Simulation summary

1. Ag₂Te₃ (Immm): MGGAC density of states within about 0.2 eV of the Fermi level 0.248 states/eV per atom
2. AlIrLu (P6̄2m), -3.6% isotropic strain within the (0001) plane: LDA density of states within about 0.2 eV of the Fermi level 0.773 states/eV per atom
3. CNb₂Sb MAX phase: AM05 density of states within about 0.2 eV of the Fermi level 0.591 states/eV per atom
4. AsNiYb (P6̄2m), at a pressure of 6 GPa: r2SCAN density of states within about 0.2 eV of the Fermi level 0.503 states/eV per atom
5. Ba2ScAuS6 (Fm-3m): TPSS density of states within about 0.2 eV of the Fermi level 0.540 states/eV per atom
6. Cl₆GaRb₂Tl (P4/mmm): r2SCAN density of states within about 0.2 eV of the Fermi level 0.155 states/eV per atom
7. BiSbTi₂ (R3̄m): SOGGA density of states within about 0.2 eV of the Fermi level 0.828 states/eV per atom, mean Fermi velocity 2.509 10⁵ m/s
8. rutile O₂V (P4₂/mnm), uniaxially strained by +1.5% along [110]: r2SCAN+rVV10 density of states within about 0.2 eV of the Fermi level 0.461 states/eV per atom, spin polarisation near the Fermi level 100 %, largest spin moment on one atom 1.145 μB
9. AgMn₂ (I4/mmm): r2SCAN (remark: not the ground state; doubtful) density of states within about 0.2 eV of the Fermi level 0.838 states/eV per atom, mean Fermi velocity 3.666 10⁵ m/s
10. CoIn₃Ir₂ (P3̄m1), keeping the CoNi₂In₃ lattice: PBEsol+SOC density of states within about 0.2 eV of the Fermi level 0.475 states/eV per atom, largest spin moment on one atom 0.545 μB, largest orbital moment on one atom, in size 0.036 μB
11. VNi2Al (P4/mmm), -2% biaxial strain in the (001) plane: r2SCAN+rVV10 density of states within about 0.2 eV of the Fermi level 0.882 states/eV per atom, mean Fermi velocity 3.211 10⁵ m/s, energy relative to the unstrained cell 5.205 meV/atom, mean in-plane stress, positive in tension -3.918 GPa
12. Al₂B₂CrNb₃ (P3m1): LDA density of states within about 0.2 eV of the Fermi level 0.452 states/eV per atom
13. Mn₂Nb₅ (I4/mmm): PBEsol density of states within about 0.2 eV of the Fermi level 1.179 states/eV per atom, spin polarisation near the Fermi level 29.23 %, largest spin moment on one atom 0.811 μB
14. GeRh₂SiSr₂ (P4mm), -3% isotropic strain within the (001) plane: LDA density of states within about 0.2 eV of the Fermi level 0.514 states/eV per atom
15. Ni₄Pd₅ (Immm), uniaxially strained by -2% along [100]: PBEsol density of states within about 0.2 eV of the Fermi level 1.601 states/eV per atom, spin polarisation near the Fermi level -74.72 %, largest spin moment on one atom 0.794 μB, energy relative to the unstrained cell 3.669 meV/atom, uniaxial stress, positive in tension -4.708 GPa
16. Cu₅Si (P6̄2m): HSE12s density of states within about 0.2 eV of the Fermi level 0.240 states/eV per atom
17. Mn4PdAl5 (P4/mmm): SCAN density of states within about 0.2 eV of the Fermi level 0.412 states/eV per atom, spin polarisation near the Fermi level -40.55 %, largest spin moment on one atom 2.514 μB
18. Al₅CuRu₄ (P4/mmm), uniaxially strained by +3% along [100], zero transverse strain: r2SCAN density of states within about 0.2 eV of the Fermi level 0.568 states/eV per atom, energy relative to the unstrained cell 10.29 meV/atom, uniaxial stress, positive in tension 8.282 GPa
19. Se₂Sn (R3̄m): vdW-DF2 density of states within about 0.2 eV of the Fermi level 0.301 states/eV per atom, mean Fermi velocity 2.158 10⁵ m/s, shear modulus (Hill average) 10.87 GPa, Young's modulus (Hill average) 28.19 GPa, elastic constant C11 73.18 GPa, elastic constant C12 20.22 GPa
20. C₂FeLu (P4/nmm): mBEEF density of states within about 0.2 eV of the Fermi level 0.409 states/eV per atom, spin polarisation near the Fermi level -29.86 %, largest spin moment on one atom 1.999 μB
21. BeHg₂SSe₂ (P3m1): r2SCAN density of states within about 0.2 eV of the Fermi level 0.401 states/eV per atom
22. Mn₇Pb (Fm3̄m), keeping the Mn₇Ge lattice: TM density of states within about 0.2 eV of the Fermi level 1.048 states/eV per atom, spin polarisation near the Fermi level -34.24 %, largest spin moment on one atom 3.486 μB
23. Fe₇Mo (P6̄m2): vdW-DF-C09 density of states within about 0.2 eV of the Fermi level 1.156 states/eV per atom, largest spin moment on one atom 0.031 μB
24. Cr₂Nb₂Ti₃ (C2/m), keeping the Ti₃Nb₂Mo₂ lattice: PBEsol density of states within about 0.2 eV of the Fermi level 1.446 states/eV per atom